rhombohedral Sr-Mg-Cd compound Sr₂Mg₁₄Cd₃ (R3̄m) by r²SCAN, for the best-conducting or the mean polarisation → first plasmon energy E_p (best-conducting or mean polarisation) 10.11 eV
orthorhombic Pd-Cu-Ga compound Pd₂CuGa (Cmcm) by r2SCAN meta-GGA → ΔH_f -0.50 eV/atom
tetragonal Rb₂TeBr₂Cl₄ (I4/m) by r²SCAN+rVV10 → ρ 3.59 g cm⁻³, formation energy ΔE_cp relative to the most competing phases 3 meV atom⁻¹, cohesive energy E_c 2.81 eV/atom
Li2PdTe (F-43m) by r²SCAN+rVV10 → ρ 6.25 g cm⁻³, formation energy ΔE_cp relative to the most competing phases 142 meV atom⁻¹, cohesive energy E_c 3.30 eV/atom
trigonal Y₄C₂SeI₂ (P3̄m1) by r²SCAN+rVV10, averaged at 300 K → direction-averaged hole mass 0.649 m_0
tetragonal calcium iridium silicide CaIrSi₃ (I4mm) by r2SCAN meta-GGA → volume per atom 17.3 Å^3/atom
cubic RhSbS (P2₁3) by r2SCAN meta-GGA → ρ 7.63 g cm⁻³, formation energy ΔE_cp relative to the most competing phases -131 meV atom⁻¹, cohesive energy E_c 4.32 eV/atom [measured: density = 7.79 g/cm³ (pyrite type, 298 K, ordered, X-ray density)]
hexagonal strontium palladium phosphide SrPdP (P6̄m2) by r2SCAN meta-GGA → magnetic moment 0.00 μ_B/atom